First-principles data

Calculations on Si substituting for Ti at the coincidence interface of C54 TiSi2(001) with bcc Ta(110) (one antisite atom per 1.18 nm², matched at 6:15 surface cells, rotated by 10.7°, Ta strained by 1.6% and 0.2%, with a the shortest axis and c the longest) with r²SCAN (remark: not checked against measurements; an idealized interface, with no sites tried inside the Ta; the conductor would break within itself first) yield a fracture-surface segregation energy of an antisite atom in TiSi2, from a bulk substitutional site to the TiSi2 fracture surface, negative if bound of -3.62 eV.
With r²SCAN, we obtain for As substituting for Si at the coincidence interface of C54 TiSi2(001) with Ta-terminated WC-type TaN(0001) (one solute atom per 1.38 nm², matched at 7:19 surface cells, rotated by 4.2°, TaN strained by -1.2% and -1.8%, with a the shortest axis and c the longest) (remark: not checked against measurements; an idealized interface, with no sites tried inside the TaN; the host has moments that may be an artifact; the conductor would break within itself first) a free-surface segregation energy E_seg^FS (solute on the TaN fracture surface, referenced to a substitutional site in bulk TiSi2, negative if bound) of -1.98 eV.